Computed values

At the SOGGA level, TiNi5 (space group Cmmm) shows a bulk modulus of 224 GPa.

At the HISS level, hexagonal Co6GdLaB4 (space group P6/mmm) shows a net moment of 0.80 μB per atom.

At the r2SCAN meta-GGA level, GaAl5N6 (space group P3m1) (-1% uniaxial strain along [0001]) shows a mean transverse strain of 0.158 %.

At the DFT (PBEsol) level, orthorhombic VTiTa2C4 (space group Pmm2) shows a lowest optical phonon at the zone centre (negative if imaginary) of 78.38 cm⁻¹.

According to HSE06 hybrid DFT, tetragonal ZnCuY2Sb2O2 (space group P-4m2) has an energy of formation of -1.82 eV per atom.

At the DFT (PBEsol) level, rhombohedral ordered Mg0.4Hg0.2Zn0.4O (space group R3m) (remark: without LO-TO splitting) shows a top optical phonon of 594 cm⁻¹.

At the HISS+SOC level, tetragonal AlZn2V (space group P4/mmm) shows a lowest optical phonon at the zone centre (negative if imaginary) of 167.7 cm⁻¹.

At the TASK level, anatase TiO2 (space group I41/amd) shows a calculated band gap of 2.97 eV. Experimentally, it has a band gap of 3.23 eV (anatase).

At the HSE06 hybrid DFT level, monoclinic HgZn2AsI3 (space group Pm) ((010) in-plane biaxial strain of +0.8%) shows a lattice constant a of 7.283 Å, a lattice constant b of 4.470 Å, a lattice constant c of 7.766 Å, a density of 5.169 g/cm³, a mean distance to the nearest neighbour of 2.566 Å and a shortest distance from Hg to its first shell of neighbours of 2.510 Å.

According to HSE12s+SOC, rhombohedral ordered Ga0.75Al0.25P0.5Sb0.5 (space group R3m) (remark: doubtful: the gap is so narrow that the bands may be crossed or inverted) has a calculated band gap of 0.11 eV.

According to DFT (PBEsol), monoclinic Cd2AgCuBa2S5 (space group Cm) ((001) plane strained biaxially by +2.25%, remaining dimensions unchanged) (remark: without LO-TO splitting) has a top optical phonon of 291 cm⁻¹.

According to HSE06 hybrid DFT, rhombohedral ordered In0.8Ga0.2P0.4Sb0.6 (space group R3m) has a volume of 29.9 Å³ per atom.

According to r2SCAN+SOC, KNaIn2Si2 (space group P4mm) has a density of states within about 0.2 eV of the Fermi level of 0.165 states/eV per atom.

At the DFT-LDA level, InGa3P2Sb2 (space group C2) shows a hole mass (harmonic mean over directions) of 0.087 m_e.

At the r2SCAN meta-GGA level, D022 TaPt3 (space group I4/mmm) shows a density of 20.41 g/cm³, a mean distance to the nearest neighbour of 2.784 Å, a lattice constant a of 3.937 Å, a lattice constant c of 8.044 Å and a mean distance from the Ta site to its 12 nearest neighbours of 2.804 Å.

According to HSE06 hybrid DFT, orthorhombic GaNi4Hf (space group Cmmm) (remark: without LO-TO splitting) has a top optical phonon of 374 cm⁻¹.

At the r2SCAN+rVV10 level, trigonal HfZrGeS6 (space group P3m1) (at the lattice parameters of ZrTiGeS6) shows a lowest optical phonon at the zone centre (negative if imaginary) of 25.79 cm⁻¹.

At the PBEsol+D3(BJ) level, tetragonal Al2Cu5Au (space group I4/mmm) shows an energy of formation of -0.19 eV per atom.

According to TM, Nb4C3N (space group Cmmm) (on the lattice of Hf4C3N) has a density of states within about 0.2 eV of the Fermi level of 0.301 states/eV per atom.

According to DFT (PBEsol), trigonal GaBP2 (space group P3m1) has a shear modulus (Hill average) of 81.62 GPa, a Young's modulus (Hill average) of 197.0 GPa, an elastic constant C11 of 218.1 GPa, an elastic constant C12 of 52.23 GPa and an elastic constant C13 of 41.20 GPa.

According to vdW-DF-C09, monoclinic VNbCa3O8 (space group Cm) has a volume of 13.6 Å³ per atom.

At the PET-OMAD-S (machine-learned potential) level, rhombohedral ordered CSi1.5Ge2.5 (space group R3m) shows a volume of 17.3 Å³ per atom.

At the rVV10 level, trigonal VTe2 (space group P-3m1) shows a lowest optical phonon at the zone centre (negative if imaginary) of 97.77 cm⁻¹.

At the DFT (PBEsol) level, tetragonal Au2RuCo (space group I-4m2) shows a calculated band gap of 0.00 eV.